Simulation summary

Calculations on Cu in an interstitial position (Cuᵢ) in monoclinic HfO₂ (total magnetic moment 0 μB for q = +3 and 1 μB for q = +2) with DD-r²SCAN (remark: such values missed their lab check) yield a relaxation energy in charge state +3, from the equilibrium geometry of charge state +2 of 1.04 eV, a Huang–Rhys factor for lattice relaxation after the charge-state change +2 → +3, evaluated in charge state +3 of 21, an effective phonon energy at charge +3, +3/+2 configuration coordinate of 43 meV, a relaxation energy in charge state +2, from the equilibrium geometry of charge state +3 of 1.15 eV, a Huang–Rhys factor for lattice relaxation after the charge-state change +3 → +2, evaluated in charge state +2 of 24 and an effective phonon energy at charge +2, +3/+2 configuration coordinate of 42 meV.